Computed values

When hydrogen interstitial (H_i) in a-In-Ga-Zn-O with In:Ga:Zn = 3:1:1 (simulation cell of 168 atoms, sample ID 4) is calculated with r2SCAN (remark: a learned potential made the glass; not checked against measurements; the RPA puts such levels lower in energy; the trap may ionise in a larger cell), the EC − ε(+1/-1) with each charge state at its lowest-energy site is -1.07 eV.

We ran B3LYP-D4/C-PCM on the second intermediate along the pathway by which NH3 breaks the Si–O bond of Si(OSiH3)3-OH (a cluster representing SiO2) in water (3 further explicit waters, etchant at 1 mol/L, associative path; at this point: adduct) and found that its internuclear distance of the scissile Si–O bond to the leaving group is 1.745 Å, its Si–N bond distance (new bond) is 1.971 Å and its angle of the new bond relative to the bond to the leaving group is 175 deg.